Task: estimate the PBEsol (partly with r²SCAN force constants) + T-matrix and Boltzmann transport result for chromium at the gallium position in corundum-type gallium sesquioxide (neutral defect with 3 unpaired electrons, concentration 1 × 10²⁰ cm⁻³, directionally averaged) (remark: the same calculation in r2SCAN missed its lab check; leaves out scattering by the defect's spin or reorientation).
Answer: κ_ph at 300 K for a 20 nm phonon-boundary scattering length 5.60 W m-1 K-1, κ_ph at 300 K for a 100 nm phonon-boundary scattering length 8.63 W m-1 K-1 and κ_ph at 300 K for a 1000 nm phonon-boundary scattering length 12.6 W m-1 K-1

Task: estimate the HSE06-D3(BJ)//r²SCAN+rVV10 result for the reaction O-Sn(iPr)(NMe2)2* + H2O → O-Sn(iPr)(NMe2)(OH)* + HNMe2 (co-reactant's ligand exchange; following O-H* + Sn(iPr)(NMe2)3 → O-Sn(iPr)(NMe2)2* + HNMe2; the grafted Sn is bonded to one O of the surface) on hydroxylated bixbyite In2O3(111) (3.4 bridging OH nm⁻²) (surface cell area 1.78 nm²) (remark: not checked against measurements).
Answer: reactant adsorption energy (negative if bound) -0.71 eV, energy of reaction between isolated reactants and isolated products 0.19 eV, best-site reaction energy including product desorption, from separated reactants to separated products (best of the sites found) -0.10 eV, reaction energy from separated reactants to adsorbed products, before desorption -1.13 eV and energy cost of desorbing the gaseous product from the surface 1.32 eV

Task: estimate the rev-vdW-DF2 result for dmap adsorbed on Al/Cu-terminated η2-CuAl(001) (axes b < c < a) (dmap: 1-dimethylamino-2-propoxide).
Answer: shortest interfacial O–Al bond, adsorbate O to surface Al 1.88 Å, shortest interfacial N–Al bond, adsorbate N to surface Al 2.19 Å, r(C–C) within the adsorbate 1.52 Å, C–O bond length in the adsorbate 1.43 Å and longest C-N bond length in the adsorbate 1.49 Å

Q: What does r²SCAN give for the 48 In atoms in amorphous InGaO_x (In/Ga = 2/1) (quenched structure 5, no defects) (remark: not checked against measurements; a learned potential made the glass)?
A: The initial-state In 1s core-electron binding energy (CEBE) relative to the mean of all In atoms, averaged across the 15 with bonds to 5 O is 0.16 eV, the initial-state In 1s core-electron binding energy (CEBE) relative to the mean of all In atoms, averaged across the 29 with bonds to 6 O is -0.07 eV and the initial-state In 1s core-electron binding energy (CEBE) relative to the mean of all In atoms, averaged across the 3 with bonds to 7 O is -0.14 eV.

Q: What does r²SCAN+rVV10 give for a supported Fe2 cluster on the bare (10-10) facet of ZnO in the wurtzite (B4) structure (remark: this method missed its lab check; reactions weren't searched for, so a lower one may exist)?
A: The ΔE (surface-bond-breaking vs lowest-energy intact configuration) is -0.57 eV.

Q: What does r²SCAN+rVV10 with HSE06 band edges give for gold at the cadmium position in hexagonal cadmium monosulfide (remark: a further charge may be stable; this method missed its lab check)?
A: The highest stable defect charge state is 0.00 e and the minimum stable charge state is -1 e.

Q: What does r²SCAN give for an O atom (bonded to 2 In and 2 Zn; 3.09 Å from the defect) at an O vacancy holding one H (charge -1; as H on metal; the missing O was bonded to 2 In and 2 Zn; nearest metals In at 1.9 Å, Zn at 2.1 Å, Zn at 2.1 Å, In at 2.2 Å and Zn at 3.5 Å) in amorphous InZnO_x (In/Zn = 1/2) (remark: such values missed their lab check; a learned potential made the glass; it may ionize in a larger cell; metals trap two of the electrons, and in HSE06 such forms are almost never as stable as charge +1)?
A: The ¹⁷O NMR quadrupolar coupling parameter C_Q is -3.69 MHz and the EFG asymmetry parameter η is 0.48.

Q: What does r²SCAN give for a Zn atom (with a share of the trapped electrons; neighbours O at 1.94 and 1.97 Å; nearest metal Ga at 2.49 Å; 1.16 Å from the defect) at an O vacancy with one H 3.6 Å away (charge -1; as H on metal; the missing O was bonded to 1 Ga and 3 Zn; the metals nearest to the vacant site are Zn at 1.2 Å, Ga at 1.6 Å, Zn at 2.4 Å, Ga at 3.0 Å and Ga at 3.5 Å) in In-Ga-Zn oxide (amorphous, 1:3:2 metal atomic ratio) (remark: not checked against measurements; a learned potential made the glass; metals trap two of the electrons, and in HSE06 such forms are almost never as stable as charge +1; without the cell's charged background, about 0.2 eV higher per unit of positive charge; with the core hole its sign may differ)?
A: The Zn 1s BE shift (initial state only) vs. mean Zn BE of the defect-free film is 1.09 eV and the ΔE_B(Zn 1s, initial state) with respect to the same site in the defect-free cell is 0.43 eV.

Task: estimate the BEEF-vdW on rev-vdW-DF2 geometries result for an ordered monolayer of the phosphonic acid C6H2F5O3P (R-PO(OH)2 → RPO3H* + ½ H2, R = pentafluorophenyl) on (111) face of bare iridium (areal density 2.62 nm⁻², 1-molecule supercell) (remark: not checked against measurements).
Answer: WF of the uncoated surface 5.71 eV

Task: estimate the harmonic transition-state theory on r²SCAN+rVV10//rev-vdW-DF2 result for the reaction SiH3CH3* → CH3* + SiH3* on Si-terminated CoSi2(111) precovered with 6.3 CH2CHCH2 per nm² (1.12 nm² cell) (remark: the same calculation in rev-vdW-DF2 missed its lab check on clean surfaces' barriers; the surface itself rearranges; the barrier may be too high, as the path starts above the reactants' lowest state; a structure isn't fully relaxed; the layer rearranges into a higher form than its reference, and a lower one may exist; the search may have missed a lower arrangement of the layer; the barrier may be too low, as DFT didn't follow the whole path).
Answer: log10 k_f(200 °C) in s⁻¹ -25.0, log10 k_f(300 °C) in s⁻¹ -18.6 and log10 k_f(400 °C) in s⁻¹ -14.1

Q: What does PBEsol ΔSCF on r²SCAN geometries give for Sc on Ga's site in wurtzite GaN (P63mc) (charge 0, atom: Ga with 4 N at 1.94 to 1.97 Å, 5.1 Å from the defect) (remark: such values missed their lab check, which had only other elements)?
A: The Ga 2p core-electron binding energy shift (ΔCEBE) relative to the pristine lattice is 0.05 eV.

Q: What does PBE0-D3(BJ)/SMD//B3LYP-D4 give for the cleavage of the Ge–Si bond by aqueous HF2⁻ in the GeH2F-SiH3 cluster model of SiGe (3 additional explicit water molecules, 1 M etchant, associative mechanism) (remark: this method missed its lab check; in ωB97M-V/SMD it lies below a neighboring minimum, so is no barrier from that side)?
A: The TS3 free energy relative to infinitely separated reactants (Ge–F bond-forming step with 2 H transfers, T = 25 °C) is 147.4 kJ/mol.